DFT results

According to DFT-PBEsol, N3Nb2Ta [Amm2, #38] has a density of states within about 0.4 eV of the Fermi level of 0.201 states/eV per atom.
At the PBE+D3(BJ) level, HfTe2 [P-3m1, #164] shows a volume of 28.6 Å³ per atom.